Computed values

DFT (LDA) run on Ti2SiGeO8 in Imm2, -3% biaxial strain in the (001) plane finished: energy difference ΔE with respect to the unstrained lattice = 23.82 meV/atom, direction-averaged in-plane stress σ_ip (positive for tension) = -13.82 GPa
revPBE run on AlH3 in R-3c, -2.25% biaxial strain in the (10-10) plane finished: energy difference ΔE with respect to the unstrained lattice = 4.500 meV/atom, direction-averaged in-plane stress σ_ip (positive for tension) = -2.394 GPa
CHGNet 0.3.0 (machine-learned potential) run on hcp Ni, under biaxial strain of -2.4% in the (11-20) plane finished: energy difference ΔE with respect to the unstrained lattice = 11.51 meV/atom, direction-averaged in-plane stress σ_ip (positive for tension) = -6.277 GPa
PET-OMat-S (machine-learned potential) run on Al8AgCuNi2Pt4 in Imm2, no. 44, under biaxial strain of +1% in the (001) plane finished: energy difference ΔE with respect to the unstrained lattice = 1.086 meV/atom, direction-averaged in-plane stress σ_ip (positive for tension) = 1.255 GPa
SevenNet-0 (machine-learned potential) run on Ta2TiC3 in Immm, -0.5% biaxial strain in the (010) plane finished: energy difference ΔE with respect to the unstrained lattice = 1.064 meV/atom, direction-averaged in-plane stress σ_ip (positive for tension) = -3.162 GPa
DFT (LDA) run on TaWHf2O8 in Cmmm, no. 65, under biaxial strain of -3% in the (001) plane (remark: doubtful) finished: energy difference ΔE with respect to the unstrained lattice = 23.94 meV/atom
SevenNet-0 (machine-learned potential) run on GaIn5N6 in P3m1, -2.4% uniaxial strain along [0001] finished: energy difference ΔE with respect to the unstrained lattice = 4.498 meV/atom, tension-positive uniaxial stress = -3.788 GPa
SevenNet-0+D3(BJ) (machine-learned potential) run on PbLi8O6 in R-3, no. 148, ε = +1.6% along [0001], all other strain components zero finished: energy difference ΔE with respect to the unstrained lattice = 0.997 meV/atom, tension-positive uniaxial stress = 2.210 GPa